r2SCAN gives VN3S2Br2 (P-1) a r2SCAN band gap without spin-orbit coupling of 0.79 eV. r2SCAN with spin–orbit coupling predicts that NbAgK2S4 (Fddd) has a valence-band spin splitting Δv of 0.00 meV, a valence-band spin-splitting coefficient α of 0.00 eV Å, a conduction-band spin splitting of 0.00 meV and a spin-splitting parameter α of the conduction band of 0.00 eV Å. r2SCAN gives Fe2Ni2Pd3 (C2/m) a Fe 3d orbital occupancy per atom of 6.5, an iron 3d band centre (filled states only, Fermi level at zero) of -3.72 eV, a Ni 3d orbital occupancy per atom of 8.8, a nickel 3d band centre (filled states only, Fermi level at zero) of -2.06 eV, a Pd 4d orbital occupancy per atom of 9.3 and a palladium 4d band centre (filled states only, Fermi level at zero) of -3.53 eV. r2SCAN+rVV10 predicts that RbCdI3·H2O (Cc) has a formation energy relative to the convex hull of 11 meV/atom, a crystal binding energy relative to isolated atoms of 2.85 eV per atom, a crystallographic density Dx of 4.21 g/cc and a ΔEf with SOC of -1.086 eV per atom. When RbCdI3·H2O (Cc) is measured, the density is 3.9 g/cm³ (single crystal, measured density). r2SCAN+rVV10 predicts that HgK2GeSe4 (I-42m) has a computed smallest valence-to-conduction band separation at the same k-point of 1.84 eV and a computed Eg (with SOC) of 1.66 eV. r2SCAN gives tungsten bronze Ta5LaK2O15 a bulk modulus divided by modulus of rigidity of 1.71, a longitudinal sound velocity of 6.67 km/s, a shear sound velocity of 3.83 km/s, an average speed of sound of 4.25 km/s, a Debye temperature of 531 K and a minimum lattice thermal conductivity κ_min of 1.4 W/m-K. r2SCAN predicts that Ni9GaAs2 (P4/mmm) has a N_3d(EF) of Ni in states/(eV·Ni atom) of 0.51, a N_4s(EF) of Ga in states/(eV·Ga atom) of 0.009, a N_4p(EF) of Ga in states/(eV·Ga atom) of 0.091, a N_4s(EF) of As in states/(eV·As atom) of 0.013 and a N_4p(EF) of As in states/(eV·As atom) of 0.29. r2SCAN gives Y2Cu3Al (P63/mmc) a small-sphere absorption in water over the 400–700 nm range of 19 μm²/μm³ and a small-sphere absorption in water over the 700–1350 nm range of 5.1 μm²/μm³. r2SCAN gives Pt2YCa (Pmn21) an interband ε2 at 3 eV of 15 and an interband ε2 at 5 eV of 6.7. HSE06 predicts that In5NaBr6 (C2/m) has a computed bandgap energy of 1.52 eV. r2SCAN predicts that Au3Pt2Ba8 (C2/m) has a N_5d(EF) of Ba in states/(eV·Ba atom) of 0.74, a N_5d(EF) of Pt in states/(eV·Pt atom) of 0.052 and a N_5d(EF) of Au in states/(eV·Au atom) of 0.019. r2SCAN gives the 193Ir Mössbauer parameters of Ir5LaSi2 (Immm) a mean IS (vs. metallic Ir) of -0.02 mm/s. r2SCAN predicts that ZnAuBa2Ge2 (P-6m2) (remark: metallic, and in good metals electrons carry most of the heat) has a bulk modulus divided by modulus of rigidity of 1.74, a longitudinal sound velocity of 3.59 km/s, a shear sound velocity of 2.05 km/s, an average speed of sound of 2.27 km/s, a Debye temperature of 223 K and a minimum lattice thermal conductivity κ_min of 0.46 W/m-K. r2SCAN with spin–orbit coupling gives LiLuTeS (P3m1) a r²SCAN bandgap including SOC of 1.76 eV. r2SCAN gives γ-copper molybdate (P-1) an average net Bader charge per Cu atom of 1.30 e, an average net Bader charge per Mo atom of 2.79 e and an average net Bader charge per O atom of -1.02 e. r2SCAN gives Cu2Mg2Y (I4/mmm) a volume per atom of 19.5 A^3/atom. r2SCAN with spin–orbit coupling gives C8H18Si2 (P21/c) a valence-band spin splitting Δv of 0.00 meV, a valence-band spin-splitting coefficient α of 0.00 eV Å, a conduction-band spin splitting of 0.00 meV and a spin-splitting parameter α of the conduction band of 0.00 eV Å. r2SCAN gives chalcopyrite beryllium silicon nitride a Si 3p orbital occupancy per atom of 1.1, a barycentre of the filled part of the Si 3p band referenced to the valence band edge Ev of -4.05 eV, a N 2p orbital occupancy per atom of 4.4 and a barycentre of the filled part of the N 2p band referenced to the valence band edge Ev of -2.82 eV. r2SCAN predicts that Cu2Mg5Ba (Immm) has a formation energy from the elements of -0.05 eV per atom. r2SCAN with spin–orbit coupling gives Tl3PaSn2S6 (C2/m) a r²SCAN bandgap including SOC of 1.20 eV. r2SCAN gives Sn5InCo3 (C2/m) a Vzz at the In nucleus of -26.4 ×10²¹ V/m², an EFG asymmetry (In) of 0.86, a magnitude of e²qQ/h at the In site of 493 MHz and a highest nuclear quadrupole resonance frequency of indium of 77.1 MHz. r2SCAN+rVV10 predicts that C16H17NO2S (P21) has a minimum C–H interatomic distance of 1.08 Å, a closest C–C contact distance of 1.39 Å, a minimum O–S interatomic distance of 1.44 Å and a minimum C–N interatomic distance of 1.48 Å. r2SCAN+U gives sodium cobalt carbonophosphate (P21) a maximum spin moment within an atomic sphere of 2.61 μB and a relative energy of the lowest-lying non-altermagnetic spin structure (lowest altermagnet taken as zero) of -2.3 meV per magnetic atom. r2SCAN+U predicts that ZrCr2SbO8 (Cmmm) has a Cr 3d orbital occupancy per atom of 4.0, a chromium 3d band centre (filled states only, Fermi level at zero) of -2.68 eV, a Zr 4d orbital occupancy per atom of 1.7, a zirconium 4d band centre (filled states only, Fermi level at zero) of -4.27 eV, a Sb 5s orbital occupancy per atom of 0.7 and an antimony 5s band centre (filled states only, Fermi level at zero) of -9.00 eV. r2SCAN gives HfPuSr2N4 (P2/m) a Pu 6d orbital occupancy per atom of 1.7, a plutonium 6d band centre (filled states only, Fermi level at zero) of -3.33 eV, a Pu 5f orbital occupancy per atom of 5.0, a plutonium 5f band centre (filled states only, Fermi level at zero) of -1.35 eV, a Hf 5d orbital occupancy per atom of 2.0 and a hafnium 5d band centre (filled states only, Fermi level at zero) of -3.22 eV. r2SCAN predicts that RhY5Se4 (I4/mmm) (remark: metallic, and in good metals electrons carry most of the heat) has a bulk modulus divided by modulus of rigidity of 1.86, a longitudinal sound velocity of 4.79 km/s, a shear sound velocity of 2.68 km/s, an average speed of sound of 2.99 km/s, a Debye temperature of 309 K and a minimum lattice thermal conductivity κ_min of 0.68 W/m-K. r2SCAN gives RhNi4Ti (F-43m) a bare Drude plasma energy of 3.09 eV, a lowest plasmon excitation energy of 9.10 eV, a localized surface plasmon resonance quality factor −ε1/ε2 at 633 nm of 0.11, an αs (opaque sample) of 33 %, a daylight transmittance of a 10 nm film of 13 % and an average interband dielectric loss factor ε″ over the 800–2500 nm band of 70. r2SCAN predicts that FePd5Cu4 (P4/mmm) has a g(EF) of 0.36 per eV per atom. r2SCAN gives CaPtZnSi2 (I-4m2) a volume per atom of 17.2 A^3/atom. r2SCAN gives NiFe (P63/mmc) an interband ε2 at 3 eV of 16 and an interband ε2 at 5 eV of 6.0. r2SCAN+rVV10 predicts that Ag2BaSb2 (P4/nmm) has a small-sphere absorption in water over the 400–700 nm range of 13 μm²/μm³ and a small-sphere absorption in water over the 700–1350 nm range of 11 μm²/μm³. r2SCAN+rVV10 gives Cd2MgCs3Cl9 (P-3m1) an average net Bader charge per Cs atom of 0.87 e, an average net Bader charge per Mg atom of 1.75 e, an average net Bader charge per Cd atom of 1.25 e and an average net Bader charge per Cl atom of -0.76 e.